First-principles data

Ti3Ir2AuGa2Al in Amm2 by DFT (PBEsol) -> lowest zone-center optical phonon frequency (negative if imaginary) 80.42 1/cm
AuCNS in R3m by DFT (PBEsol) -> computed electronic band gap 0.99 eV
Co-Ni compound CoNi<sub>5</sub> in P4/mmm, +0.8% strain applied along the [110] axis by HSE03 (remark: doubtful: the cell isn't fully relaxed) -> magnetic moment 1.06 Bohr magnetons per atom
Li-V-Co-Al compound LiVCoAl in F-43m, biaxial ε<sub>∥</sub> = -2.4%, (001) plane by DFT (PBEsol) -> lowest zone-center optical phonon frequency (negative if imaginary) 242.1 1/cm
Ta<sub>2</sub>Ti<sub>2</sub>GeSi in P4mm, lattice parameters set to Ta<sub>2</sub>V<sub>2</sub>GeSi values by r2SCAN meta-GGA -> resistivity ρ at 300 K 17.4 μΩ·cm
FrAgCu2Se2 in C2/m by DD-PBE0 -> computed minimum direct energy gap 3.134 eV
Zr<sub>3</sub>TiN<sub>4</sub>O<sub>2</sub> in Amm2 by DFT (PBEsol) (remark: doubtful: it relaxed to a cell whose proportions differ from the given one's by over 8%) -> mean electronic dielectric constant ε<sub>∞</sub> 6.561, static refractive index n(0) averaged over directions 2.561
Cu3Au-type MnNi<sub>3</sub>, +1% strain applied along the [001] axis by TM -> magnetic moment 1.29 Bohr magnetons per atom [measured: unstrained MnNi3 (Cu3Au type (L1_2), Pm-3m): saturation moment per atom = 1.02 μB]
Zn<sub>2</sub>HgSe<sub>3</sub> (zinc mercury selenide) in I2<sub>1</sub>2<sub>1</sub>2<sub>1</sub> by HISS -> computed minimum direct energy gap 1.336 eV
arsenopyrite-type IrN<sub>2</sub> by HSE06 hybrid DFT -> lowest zone-center optical phonon frequency (negative if imaginary) 183.7 1/cm
V-Pt-Ga compound VPtGa in F-43m by vdW-DF-C09 -> volume per atom 16.6 Å³/atom
Li-Mo-Os-Al compound LiMoOsAl in F-43m, biaxial ε<sub>∥</sub> = -2.4%, (001) plane by DFT (PBEsol) -> computed electronic band gap 0.00 eV
titanite-type CaGe2O5 in C2/c, +2% biaxial strain in the (001) plane by r2SCAN meta-GGA -> length of lattice vector a 6.690 Å, lattice constant b 8.963 Å, cell length c 6.869 Å, mass density 4.703 g cm⁻³, mean nearest-neighbour distance 1.845 Å, d<sub>min</sub>(Ca–first shell) 2.315 Å [measured: unstrained CaGe2O5 (phase not stated): density = 4.86 g/cm³]
BiSb<sub>3</sub>Te<sub>6</sub> in Pm by r²SCAN+D3(BJ) -> volume per atom 33.4 Å³/atom
SnSi<sub>2</sub> (tin silicide) in I-4m2, +2% biaxial strain in (001), no Poisson relaxation by DFT (PBEsol) -> strain energy per atom 9.050 meV/atom, mean in-plane stress σ<sub>∥</sub> (positive = tensile) 2.978 GPa
ZrPt<sub>2</sub>SSe<sub>5</sub> in P3m1, +0.75% strain applied along the [0001] axis by HISS+SOC (remark: doubtful) -> computed electronic band gap 0.21 eV
HfTi3Mo2Pt2 in I4mm by r2SCAN meta-GGA -> computed electronic band gap 0.00 eV
KNa3Pt2H4 in P-4m2 by DD-r²SCANH -> computed electronic band gap 2.92 eV
La<sub>4</sub>SnSe<sub>3</sub> (lanthanum tin selenide) in I4/mmm, +1.6% strain applied along the [100] axis by HSE06 hybrid DFT -> DOS near E<sub>F</sub> (about ±0.2 eV) 0.350 states/eV per atom, strain energy per atom 3.413 meV/atom, uniaxial stress (tension positive) 2.218 GPa
ZrPdSi<sub>2</sub> (zirconium palladium silicide) in R-3m by PET-OMat-S (machine-learned potential) -> formation enthalpy -0.61 eV/atom
V-Ru compound V<sub>5</sub>Ru in Cmmm by MACE-MPA-0 (machine-learned potential) -> volume per atom 13.5 Å³/atom
V8Au in I4/mmm, +2% biaxial strain in the (001) plane, other dimensions held by r²SCAN+SOC -> computed electronic band gap 0.00 eV
Ca-Mg-Sc-Ag compound CaMgScAg<sub>3</sub> in I4/mmm by HSE12s -> DOS near E<sub>F</sub> (about ±0.4 eV) 0.485 states/eV per atom, mixing enthalpy with respect to P4/mmm Ca<sub>2</sub>ScAg<sub>3</sub> and P4/mmm Mg<sub>2</sub>ScAg<sub>3</sub> 13.64 meV/atom
Sn<sub>2</sub>PbSi (tin lead silicide) in C2, lattice parameters set to Sn<sub>2</sub>GeSi values by r2SCAN meta-GGA (remark: without LO-TO splitting) -> highest-frequency Γ mode without LO–TO splitting 500 1/cm
CuO (copper oxide) in P4<sub>2</sub>/mmc, biaxial ε<sub>∥</sub> = +4.5%, (100) plane by vdW-DF3-opt2 -> DOS near E<sub>F</sub> (about ±0.2 eV) 0.572 states/eV per atom, Fermi velocity averaged over the Fermi surface 2.863 10⁵ m/s, strain energy per atom 36.89 meV/atom, mean in-plane stress σ<sub>∥</sub> (positive = tensile) 12.34 GPa
YAuAgGa in Imm2 by HISS -> computed electronic band gap 0.00 eV
Sc<sub>2</sub>AlN<sub>3</sub> (scandium aluminum nitride) in P-3m1, biaxial ε<sub>∥</sub> = -0.5%, (0001) plane by MACE-MPA-0 (machine-learned potential) -> strain energy per atom 0.863 meV/atom, mean in-plane stress σ<sub>∥</sub> (positive = tensile) -2.658 GPa
Sr-Rh-Ga compound SrRh<sub>3</sub>Ga<sub>2</sub> in P6/mmm by r2SCAN meta-GGA -> bulk modulus K 134 GPa
Y-Ru-Zn compound YRuZn<sub>2</sub> in I4/mmm by revTPSS -> DOS near E<sub>F</sub> (about ±0.2 eV) 0.363 states/eV per atom, Fermi velocity averaged over the Fermi surface 6.202 10⁵ m/s
SiSSe in Cmmm, P = 2 GPa by r²SCAN+D3(BJ) -> volume per atom 22.5 Å³/atom
MgSm2Y in P4mm by DFT (PBEsol) -> lowest zone-center optical phonon frequency (negative if imaginary) 69.00 1/cm
Y5SbP4 in Immm by r²SCAN+SOC -> formation enthalpy -1.75 eV/atom